{"compound": "Mo2CSi", "space_group": "P63/mmc", "system": "on the lattice of Ti2CSi", "method": "HSE", "remark": "without LO-TO splitting", "highest zone-center phonon frequency [cm-1]": 610}
{"compound": "C4CrHfSi2", "space_group": "P3m1, trigonal", "system": "with the lattice vectors of HfTaSi2C4", "method": "PBEsol+DMFT", "largest lasting moment of a d shell in the paramagnet [μB]": 1.788, "largest instantaneous moment of a d shell [μB]": 2.445}
{"compound": "GaAl2BP4", "space_group": "P3m1", "method": "HSE", "lattice constant a [Å]": 3.693, "lattice constant c [Å]": 12.36, "density [g/cm³]": 2.940, "mean distance to the nearest neighbour [Å]": 2.217}
{"compound": "Be4Zn3CdSe8", "space_group": "P1", "method": "r²SCAN", "formation energy [eV/atom]": -0.86}
{"compound": "Ag2AlLa3", "space_group": "P-3m1, trigonal", "method": "HSE", "density of states within about 0.2 eV of the Fermi level [states/eV per atom]": 0.746}
{"compound": "wurtzite-stannite Cu2S4SiZn", "system": "+0.75% uniaxial deformation along [001]", "method": "GW (G0W0@r2SCAN)", "calculated smallest direct gap [eV]": 2.266, "measured": "unstrained Cu2S4SiZn (wurtz-stannite, Pmn21): smallest direct gap = 3.32 eV (300 K)"}
{"compound": "Al3Ga4N5P2", "space_group": "Cm, monoclinic", "method": "GGA-PBEsol", "volume [Å³/atom]": 13.2}
{"compound": "C2S2Sc3Y", "space_group": "P3m1, trigonal", "method": "GGA-PBEsol", "volume [Å³/atom]": 15.8}